an isolated pair of neutral Mo and Hf atoms (lowest electronic state found, head-on collision, by centre-of-mass energy) was studied in scalar-relativistic ωB97M-V (remark: not checked against measurements; lacks spin-orbit coupling, which matters here), where its minimum internuclear distance at a collision energy of 1 eV equals 1.790 Å, its minimum internuclear distance at a collision energy of 3 eV equals 1.710 Å, its minimum internuclear distance at a collision energy of 10 eV equals 1.556 Å, its minimum internuclear distance at a collision energy of 30 eV equals 1.374 Å and its minimum internuclear distance at a collision energy of 100 eV equals 1.145 Å.
Within scalar-relativistic MP2, an isolated pair of neutral Cr and As atoms (lowest electronic state found, head-on collision, by centre-of-mass energy) (remark: not checked against measurements; less sure, as one determinant describes the pair poorly) is found to have a minimum internuclear distance at a collision energy of 10 eV of 1.491 Å.
Within scalar-relativistic MP2, a neutral Cr atom interacting with a neutral Xe atom in vacuum (lowest electronic state found, head-on collision, by centre-of-mass energy) (remark: not checked against measurements; less sure, as one determinant describes the pair poorly) is found to have a minimum internuclear distance at a collision energy of 10 eV of 1.766 Å and a minimum internuclear distance at a collision energy of 3000 eV of 0.4404 Å.
an isolated pair of neutral Ar and Y atoms (lowest electronic state found, head-on collision, by centre-of-mass energy) was studied in scalar-relativistic MP2 (remark: not checked against measurements), where its minimum internuclear distance at a collision energy of 1000 eV equals 0.547 Å and its minimum internuclear distance at a collision energy of 3000 eV equals 0.374 Å.
Within scalar-relativistic MP2, a neutral Ar atom interacting with a neutral Pd atom in vacuum (lowest electronic state found, head-on collision, by centre-of-mass energy) (remark: not checked against measurements) is found to have a minimum internuclear distance at a collision energy of 1000 eV of 0.572 Å and a minimum internuclear distance at a collision energy of 3000 eV of 0.390 Å.
a neutral Se atom interacting with a neutral Sb atom in vacuum (lowest electronic state found, head-on collision, by centre-of-mass energy) was studied in scalar-relativistic PBE0 (remark: not checked against measurements), where its minimum internuclear distance at a collision energy of 1 eV equals 1.874 Å, its minimum internuclear distance at a collision energy of 3 eV equals 1.806 Å, its minimum internuclear distance at a collision energy of 10 eV equals 1.654 Å, its minimum internuclear distance at a collision energy of 30 eV equals 1.442 Å, its minimum internuclear distance at a collision energy of 100 eV equals 1.159 Å and its minimum internuclear distance at a collision energy of 300 eV equals 0.913 Å.
Within scalar-relativistic CCSD(T), a neutral Co atom interacting with a neutral Ru atom in vacuum (lowest electronic state found, head-on collision, by centre-of-mass energy) (remark: not checked against measurements; less sure, as one determinant describes the pair poorly) is found to have a minimum internuclear distance at a collision energy of 1 eV of 1.670 Å, a minimum internuclear distance at a collision energy of 3 eV of 1.587 Å, a minimum internuclear distance at a collision energy of 10 eV of 1.423 Å, a minimum internuclear distance at a collision energy of 100 eV of 1.009 Å and a minimum internuclear distance at a collision energy of 300 eV of 0.802 Å.
Within scalar-relativistic r2SCAN, a neutral Tc atom interacting with a neutral Te atom in vacuum (lowest electronic state found, head-on collision, by centre-of-mass energy) (remark: not checked against measurements) is found to have a minimum internuclear distance at a collision energy of 300 eV of 0.964 Å, a minimum internuclear distance at a collision energy of 1000 eV of 0.709 Å and a minimum internuclear distance at a collision energy of 3000 eV of 0.510 Å.
a neutral Ca atom interacting with a neutral Mo atom in vacuum (lowest electronic state found, head-on collision, by centre-of-mass energy) was studied in scalar-relativistic ωB97M-V (remark: not checked against measurements), where its minimum internuclear distance at a collision energy of 1 eV equals 2.285 Å, its minimum internuclear distance at a collision energy of 3 eV equals 1.867 Å, its minimum internuclear distance at a collision energy of 10 eV equals 1.564 Å, its minimum internuclear distance at a collision energy of 30 eV equals 1.323 Å, its minimum internuclear distance at a collision energy of 100 eV equals 1.043 Å and its minimum internuclear distance at a collision energy of 300 eV equals 0.808 Å.
Within scalar-relativistic PBE0, a neutral Tc atom interacting with a neutral Ru atom in vacuum (lowest electronic state found, head-on collision, by centre-of-mass energy) (remark: not checked against measurements) is found to have a minimum internuclear distance at a collision energy of 1000 eV of 0.683 Å and a minimum internuclear distance at a collision energy of 3000 eV of 0.4842 Å.
Within scalar-relativistic r2SCAN, a neutral Ar atom interacting with a neutral Re atom in vacuum (lowest electronic state found, head-on collision, by centre-of-mass energy) (remark: not checked against measurements) is found to have a minimum internuclear distance at a collision energy of 300 eV of 0.839 Å, a minimum internuclear distance at a collision energy of 1000 eV of 0.602 Å and a minimum internuclear distance at a collision energy of 3000 eV of 0.4258 Å.
an isolated pair of neutral Y and Ir atoms (lowest electronic state found, head-on collision, by centre-of-mass energy) was studied in scalar-relativistic CCSD(T) (remark: not checked against measurements), where its minimum internuclear distance at a collision energy of 300 eV equals 0.947 Å.
Within scalar-relativistic Hartree-Fock, a neutral P atom interacting with a neutral Ca atom in vacuum (lowest electronic state found, head-on collision, by centre-of-mass energy) (remark: not checked against measurements) is found to have a minimum internuclear distance at a collision energy of 1 eV of 2.192 Å, a minimum internuclear distance at a collision energy of 3 eV of 1.983 Å, a minimum internuclear distance at a collision energy of 10 eV of 1.595 Å, a minimum internuclear distance at a collision energy of 30 eV of 1.258 Å, a minimum internuclear distance at a collision energy of 100 eV of 0.966 Å and a minimum internuclear distance at a collision energy of 300 eV of 0.690 Å.
a neutral S atom interacting with a neutral Sr atom in vacuum (lowest electronic state found, head-on collision, by centre-of-mass energy) was studied in scalar-relativistic CCSD(T) (remark: not checked against measurements), where its minimum internuclear distance at a collision energy of 1 eV equals 1.895 Å, its minimum internuclear distance at a collision energy of 3 eV equals 1.811 Å, its minimum internuclear distance at a collision energy of 10 eV equals 1.624 Å, its minimum internuclear distance at a collision energy of 30 eV equals 1.350 Å, its minimum internuclear distance at a collision energy of 100 eV equals 1.055 Å and its minimum internuclear distance at a collision energy of 300 eV equals 0.782 Å.
Within scalar-relativistic PBE0, an isolated pair of neutral He and Ca atoms (lowest electronic state found, head-on collision, by centre-of-mass energy) (remark: not checked against measurements) is found to have a minimum internuclear distance at a collision energy of 1 eV of 1.872 Å, a minimum internuclear distance at a collision energy of 3 eV of 1.495 Å, a minimum internuclear distance at a collision energy of 10 eV of 1.164 Å, a minimum internuclear distance at a collision energy of 30 eV of 0.856 Å, a minimum internuclear distance at a collision energy of 100 eV of 0.557 Å and a minimum internuclear distance at a collision energy of 300 eV of 0.3666 Å.
Within scalar-relativistic r2SCAN, an isolated pair of neutral Li and Mg atoms (lowest electronic state found, head-on collision, by centre-of-mass energy) (remark: not checked against measurements) is found to have a minimum internuclear distance at a collision energy of 1000 eV of 0.1891 Å and a minimum internuclear distance at a collision energy of 3000 eV of 0.0979 Å.
Within scalar-relativistic ωB97M-V, a neutral Sr atom interacting with a neutral Pd atom in vacuum (lowest electronic state found, head-on collision, by centre-of-mass energy) (remark: not checked against measurements) is found to have a minimum internuclear distance at a collision energy of 1000 eV of 0.671 Å and a minimum internuclear distance at a collision energy of 3000 eV of 0.4748 Å.
Within scalar-relativistic Hartree-Fock, a neutral F atom interacting with a neutral Mg atom in vacuum (lowest electronic state found, head-on collision, by centre-of-mass energy) (remark: not checked against measurements) is found to have a minimum internuclear distance at a collision energy of 1 eV of 1.320 Å, a minimum internuclear distance at a collision energy of 3 eV of 1.266 Å, a minimum internuclear distance at a collision energy of 10 eV of 1.149 Å, a minimum internuclear distance at a collision energy of 30 eV of 0.987 Å, a minimum internuclear distance at a collision energy of 100 eV of 0.720 Å and a minimum internuclear distance at a collision energy of 300 eV of 0.4924 Å.
Within scalar-relativistic LDA, a neutral Tc atom interacting with a neutral Hf atom in vacuum (lowest electronic state found, head-on collision, by centre-of-mass energy) (remark: not checked against measurements; lacks spin-orbit coupling, which matters here) is found to have a minimum internuclear distance at a collision energy of 1 eV of 1.594 Å, a minimum internuclear distance at a collision energy of 3 eV of 1.559 Å, a minimum internuclear distance at a collision energy of 10 eV of 1.473 Å, a minimum internuclear distance at a collision energy of 30 eV of 1.335 Å and a minimum internuclear distance at a collision energy of 100 eV of 1.131 Å.
Within scalar-relativistic Hartree-Fock, a neutral F atom interacting with a neutral Cu atom in vacuum (lowest electronic state found, head-on collision, by centre-of-mass energy) (remark: not checked against measurements) is found to have a minimum internuclear distance at a collision energy of 1000 eV of 0.3984 Å and a minimum internuclear distance at a collision energy of 3000 eV of 0.256 Å.
Within scalar-relativistic Hartree-Fock, an isolated pair of neutral Na and V atoms (lowest electronic state found, head-on collision, by centre-of-mass energy) (remark: not checked against measurements) is found to have a minimum internuclear distance at a collision energy of 1000 eV of 0.4119 Å and a minimum internuclear distance at a collision energy of 3000 eV of 0.2579 Å.
Within scalar-relativistic r2SCAN, an isolated pair of neutral Li and Zn atoms (lowest electronic state found, head-on collision, by centre-of-mass energy) (remark: not checked against measurements) is found to have a minimum internuclear distance at a collision energy of 1 eV of 1.901 Å, a minimum internuclear distance at a collision energy of 3 eV of 1.566 Å, a minimum internuclear distance at a collision energy of 10 eV of 1.182 Å, a minimum internuclear distance at a collision energy of 30 eV of 0.887 Å, a minimum internuclear distance at a collision energy of 100 eV of 0.636 Å and a minimum internuclear distance at a collision energy of 300 eV of 0.4325 Å.
a neutral Ga atom interacting with a neutral Nb atom in vacuum (lowest electronic state found, head-on collision, by centre-of-mass energy) was studied in scalar-relativistic PBE0 (remark: not checked against measurements), where its minimum internuclear distance at a collision energy of 1000 eV equals 0.612 Å and its minimum internuclear distance at a collision energy of 3000 eV equals 0.434 Å.
a neutral Kr atom interacting with a neutral Ir atom in vacuum (lowest electronic state found, head-on collision, by centre-of-mass energy) was studied in scalar-relativistic CCSD(T) (remark: not checked against measurements), where its minimum internuclear distance at a collision energy of 300 eV equals 0.942 Å, its minimum internuclear distance at a collision energy of 1000 eV equals 0.696 Å and its minimum internuclear distance at a collision energy of 3000 eV equals 0.512 Å.
Within scalar-relativistic MP2, a neutral K atom interacting with a neutral Se atom in vacuum (lowest electronic state found, head-on collision, by centre-of-mass energy) (remark: not checked against measurements) is found to have a minimum internuclear distance at a collision energy of 1 eV of 2.022 Å, a minimum internuclear distance at a collision energy of 3 eV of 1.888 Å, a minimum internuclear distance at a collision energy of 10 eV of 1.636 Å, a minimum internuclear distance at a collision energy of 30 eV of 1.338 Å, a minimum internuclear distance at a collision energy of 100 eV of 1.044 Å and a minimum internuclear distance at a collision energy of 300 eV of 0.775 Å.
Within scalar-relativistic ωB97M-V, a neutral F atom interacting with a neutral Os atom in vacuum (lowest electronic state found, head-on collision, by centre-of-mass energy) (remark: not checked against measurements; lacks spin-orbit coupling, which matters here) is found to have a minimum internuclear distance at a collision energy of 1 eV of 1.435 Å, a minimum internuclear distance at a collision energy of 3 eV of 1.388 Å, a minimum internuclear distance at a collision energy of 10 eV of 1.277 Å, a minimum internuclear distance at a collision energy of 30 eV of 1.116 Å and a minimum internuclear distance at a collision energy of 100 eV of 0.897 Å.
a neutral La atom interacting with a neutral Au atom in vacuum (lowest electronic state found, head-on collision, by centre-of-mass energy) was studied in scalar-relativistic MP2 (remark: not checked against measurements), where its minimum internuclear distance at a collision energy of 1000 eV equals 0.780 Å and its minimum internuclear distance at a collision energy of 3000 eV equals 0.575 Å.
an isolated pair of neutral P and Zr atoms (lowest electronic state found, head-on collision, by centre-of-mass energy) was studied in scalar-relativistic LDA (remark: not checked against measurements), where its minimum internuclear distance at a collision energy of 1000 eV equals 0.524 Å and its minimum internuclear distance at a collision energy of 3000 eV equals 0.3511 Å.
Within scalar-relativistic LDA, a neutral O atom interacting with a neutral Pt atom in vacuum (lowest electronic state found, head-on collision, by centre-of-mass energy) (remark: not checked against measurements; lacks spin-orbit coupling, which matters here) is found to have a minimum internuclear distance at a collision energy of 1 eV of 1.326 Å, a minimum internuclear distance at a collision energy of 3 eV of 1.293 Å, a minimum internuclear distance at a collision energy of 10 eV of 1.211 Å, a minimum internuclear distance at a collision energy of 30 eV of 1.078 Å and a minimum internuclear distance at a collision energy of 100 eV of 0.879 Å.
a neutral Ca atom interacting with a neutral Se atom in vacuum (lowest electronic state found, head-on collision, by centre-of-mass energy) was studied in scalar-relativistic Hartree-Fock (remark: not checked against measurements), where its minimum internuclear distance at a collision energy of 1000 eV equals 0.536 Å and its minimum internuclear distance at a collision energy of 3000 eV equals 0.3671 Å.
Within scalar-relativistic MP2, an isolated pair of neutral Na and Mg atoms (lowest electronic state found, head-on collision, by centre-of-mass energy) (remark: not checked against measurements) is found to have a minimum internuclear distance at a collision energy of 1000 eV of 0.3366 Å and a minimum internuclear distance at a collision energy of 3000 eV of 0.2038 Å.
a neutral Os atom interacting with a neutral Bi atom in vacuum (lowest electronic state found, head-on collision, by centre-of-mass energy) was studied in scalar-relativistic Hartree-Fock (remark: not checked against measurements; lacks spin-orbit coupling, which matters here), where its minimum internuclear distance at a collision energy of 1 eV equals 2.341 Å, its minimum internuclear distance at a collision energy of 3 eV equals 2.138 Å, its minimum internuclear distance at a collision energy of 10 eV equals 1.883 Å, its minimum internuclear distance at a collision energy of 30 eV equals 1.628 Å and its minimum internuclear distance at a collision energy of 100 eV equals 1.323 Å.